Computed values

tetragonal ordered LiMg0.5Hg0.5 (P4/mmm, no. 123) | PBE (remark: doubtful: the cell and its end members may not have kept one structure) | excess enthalpy over a mechanical mixture of Pm-3m LiHg and Pm-3m LiMg -37.96 meV/atom